First-principles data

Q: What does r2SCAN give for Nb5Mn5Si6 (space group P31m)?
A: The density of states within about 0.4 eV of the Fermi level is 0.542 states/eV per atom, the spin polarisation near the Fermi level is -4.78 % and the largest spin moment on one atom is 3.572 μB.

Q: What does PBE give for nickel monosilicide (space group P4/mmm, #123)?
A: The density of states within about 0.4 eV of the Fermi level is 0.329 states/eV per atom.

Q: What does r2SCAN give for Ni3RuSi4Ti4 (space group Pm, #6)?
A: The density of states within about 0.4 eV of the Fermi level is 0.647 states/eV per atom.

Task: estimate the SCAN result for NbS8W3 (space group P-6m2, #187).
Answer: density of states within about 0.4 eV of the Fermi level 0.183 states/eV per atom

Task: estimate the PBE result for C2SiTa (space group P3m1, #156) (P3m1 ordering, 38% unlike pairs) (remark: doubtful: the average over energy may be far from the value at the Fermi level itself, and can even change the other way).
Answer: density of states within about 0.4 eV of the Fermi level 0.324 states/eV per atom

Q: What does PBE give for N6Ta5W (space group C2/m, #12) (lattice fixed to that of WMo5N6)?
A: The density of states within about 0.4 eV of the Fermi level is 0.290 states/eV per atom.

Task: estimate the PBE result for CaCo4O8 (space group R-3m, #166) (+1% [0001] uniaxial strain) (remark: doubtful).
Answer: density of states within about 0.4 eV of the Fermi level 0.559 states/eV per atom

Task: estimate the PBE result for B4ReTc (space group C2/m, #12).
Answer: density of states within about 0.4 eV of the Fermi level 0.218 states/eV per atom

Task: estimate the PBE result for Hf2NbO8W (space group Cm, #8) (lattice fixed to that of NbWTi2O8).
Answer: density of states within about 0.4 eV of the Fermi level 0.175 states/eV per atom

Task: estimate the PBE result for Al4C5HfZr (space group R3m, #160) (-3% equibiaxial strain in (11-20)).
Answer: density of states within about 0.4 eV of the Fermi level 0.156 states/eV per atom, energy relative to the unstrained cell 28.49 meV/atom and mean in-plane stress, positive in tension -13.18 GPa

Task: estimate the RPBE result for Al4MnNiRu2 (space group Cmmm, #65).
Answer: density of states within about 0.4 eV of the Fermi level 0.498 states/eV per atom, spin polarisation near the Fermi level -41.19 % and largest spin moment on one atom 2.147 μB

Q: What does PBEsol give for Al12Hf3Sc (space group P4mm, #99) (-1% [001] uniaxial strain)?
A: The density of states within about 0.4 eV of the Fermi level is 0.291 states/eV per atom.